First-principles data

lanthanum tantalate (P-4m2); r²SCAN; ΔE$_f$ -3.2 eV per atom
SnPtS2Se2 (P3m1); rev-vdW-DF2; ΔE$_f$ -0.4 eV per atom
MoSSe, two-dimensional (2D) nanosheet; r²SCAN (remark: doubtful); VBM depth below vacuum 5.5 eV
Pb$_2$ZrHfO$_6$ (R3m); RPBE (remark: doubtful: it includes the strain energy of another functional's geometry); relative energy vs. the Cm polymorph 0.98 meV/atom
MnP-type palladium monogermanide; AM05; density of states N(E) averaged over approximately E$_F$ ± 0.2 eV 0.262 states/eV per atom
rhombohedral BaHf₂O₆Sr (R3m); PBEsol (remark: doubtful); ΔE$_f$ -3.4 eV per atom
Br$_2$Cl$_3$F$_3$ (Cm), (001) plane strained biaxially by +2.25%; PBE+D3(BJ); theoretical minimum direct band gap 1.709 eV
Ca$_2$Pd$_2$Ge (Fdd2); PBEsol; volume per atom 21 Å3/atom
SnCO4 (I-4); PBE+D3 (remark: doubtful: it includes the strain energy of another functional's geometry); ΔE$_f$ -1.2 eV per atom
ordered InP$_{0.75}$As$_{0.25}$ (Cm), (001)-plane biaxial strain: +1.5%, cell clamped out of plane; PBEsol; E$_{strain}$ 5.096 meV/atom; ⟨σ$_∥$⟩ (tension positive) 2.042 GPa
1T-platinum ditelluride; vdW-DF-cx; density of states N(E) averaged over approximately E$_F$ ± 0.2 eV 0.433 states/eV per atom; ⟨v$_F$⟩ 5.908 10⁵ m/s
MgLi$_2$ (Fd-3m); vdW-DF; lowest Γ-point phonon frequency excluding acoustic modes (imaginary reported as negative) 126.7 cm^-1
CuMnTi2F11 (C2/m); r²SCAN; total magnetic moment per atom 0.3 Bohr magnetons per atom
WSnHfSe6 (P3m1); rev-vdW-DF2; ΔE$_f$ -0.6 eV per atom
rutile nickel fluoride, (001) plane strained biaxially by +2%; PBEsol (remark: doubtful); E$_{strain}$ 2.821 meV/atom; ⟨σ$_∥$⟩ (tension positive) 2.340 GPa
Cu$_2$InScO$_4$ (C2/m); PBE; volume per atom 14 Å3/atom